Simulation summary

* InGaZnO4 in the amorphous phase, O atom (bonded to 2 In and 1 Ga; 1.77 Å from the defect) at an O vacancy holding one H (charge -1; as H on metal; the missing O was bonded to 3 In; nearest metals In at 1.9 Å, In at 2.0 Å, In at 2.2 Å, Zn at 3.0 Å and In at 3.1 Å): DFT (r2SCAN) (remark: not checked against measurements; a learned potential made the glass; it may ionize in a larger cell; metals trap two of the electrons, and in HSE06 such forms are almost never as stable as charge +1; without the cell's charged background, about 0.2 eV higher per unit of positive charge; with the core hole its sign may differ) initial-state oxygen 1s core-electron binding energy minus its mean value in the film without defects -0.07 eV, initial-state O 1s core-level binding energy shift relative to the same atom in the defect-free structure 0.13 eV